Computed values

HSE06 gives the (110) surface of MoIr [P4/mmm] (9.7 Å film) a density of states within about 0.2 eV of the Fermi level of 0.661 states/eV per atom. PBEsol+DMFT gives the (110) surface of MnCo2Ga3 [P4/mmm] (5.9 Å film) a largest lasting moment of a d shell in the paramagnet of 3.162 μB and a largest instantaneous moment of a d shell of 3.391 μB. PBEsol gives Cd substituting for Pd in Zr2PdAu3 [P4mm] (1 in 4) a substitution energy of 1.6 eV. PBEsol predicts that InMg2AsN4 [Pmn2_1] has a volume of 13 Å³/atom. PBEsol gives a neutral missing zinc atom in RhZnCuO4 [Imma] (supercell size: 28 atoms, reference: pure elements) a formation energy of 3.3 eV. PBEsol gives Sc2S2Se(100) [Immm] (11.1 Å thick layer) a surface energy of 1.0 J/m2. r²SCAN+rVV10 predicts that bismuth on the selenium site (site 1 of 2) in VMo2Se2Te4 [P3m1] (1 out of 8) (remark: doubtful: the moment doesn't fit the electron count, so bands are partly filled on this k-mesh) has a net spin moment of the cell of 6 μB and a largest spin moment on one atom of 1.595 μB. PBEsol gives a neutral missing mercury atom in HgCdGeSe4 [I-4] (calculated in a cell of 35 atoms) a net spin moment of the cell of 2 μB and a largest spin moment on one atom of 0.184 μB. LDA gives the (001) surface of potassium tetrachloroferrate(III) (KFeCl4) [P2_1/c] (9.7 Å thick layer) a net magnetic moment of 0.8 μB/atom. PBEsol predicts that FeRe [Pmma] has a lattice constant a of 4.158 Å, a lattice constant b of 2.630 Å, a lattice constant c of 4.458 Å, a density of 16.49 g/cm³, a mean distance to the nearest neighbour of 2.547 Å and a mean distance from Re to its 12 nearest neighbours of 2.588 Å. SCAN+rVV10 predicts that the (001) surface of YIrO4 [P21/c] (10.8 Å film) has a calculated band gap of 0.0 eV. PBEsol gives indium on the magnesium site in Ni4MgCa2Sb3 [P-4m2] (1 out of 4) a density of states within about 0.4 eV of the Fermi level of 0.584 states/eV per atom.